{"compound": "decomposition step of surface-bound cyclic CH(O)CHCHCHCH to cyclic CCHCH(O)CHCH plus adsorbed H on Mo(321)", "method": "rev-vdW-DF2", "remark": "not checked against measurements", "reaction energy at infinite separation of the adsorbed species [eV]": -0.15}